Calculated properties

Within a mean-field microkinetic model on optB88-vdW//rev-vdW-DF2 (worse than guessing on published processes), thermal ALD growth of Ru on Ru(0001) with Ru(cod)(CO)<sub>3</sub> in the first half-cycle and HCHO in the second (doses: 10 Pa for 2 s then 100 Pa for 10 s, with 5 s purges, cod: 1,5-cyclooctadiene) (remark: this model missed its lab check; the model has no sink for the precursor's carbon, so any that stays limits growth; no growth of Ru, with solid C favoured; that may be false, as this functional puts deposition too far uphill) is found to have a net Ru growth per cycle (100 °C) of 0.00 atoms/nm², a net Ru growth per cycle (200 °C) of 0.00 atoms/nm², a net Ru growth per cycle (300 °C) of 0.00 atoms/nm² and a net Ru growth per cycle (400 °C) of 0.00 atoms/nm².

Within a mean-field microkinetic model on r2SCAN+rVV10//rev-vdW-DF2 (worse than guessing on published processes), thermal ALD of RuSi using RuCl₄ followed by SiH₂I₂ on Ru/Si-terminated CsCl-type RuSi(110) (doses: 10 Pa for 2 s then 100 Pa for 10 s, with 5 s purges) (remark: this model missed its lab check; growth from the precursor alone may be false; some by-products' volatility is assumed; the precursor may be bound too weakly, as this method favours another spin; self-limited growth, off the film's composition; the amount may depend on the film's assumed reach; the outcome rests on a by-product's vapour pressure, which is very unsure) is found to have a net Ru growth per cycle (400 °C) of 25 atoms/nm² and a net Si growth per cycle (400 °C) of 38 atoms/nm².